According to HSE (25% exact exchange in Si, 33% in Ge) defect energies with mass action, germanium containing 10^20.25 gallium atoms per cm³ and grown at 900 °C (remark: in holes, at the solubility limit) has a log10 of the doping limit in cm⁻³ of 20.72.
At the VASP (PBEsol with hybrid band edges) level, SnSe, doped with 10^19.36 cm⁻³ Na, grown at 500 °C with anion share 1 (remark: in holes, at the solubility limit) shows a log10 of the doping limit in cm⁻³ of 20.05.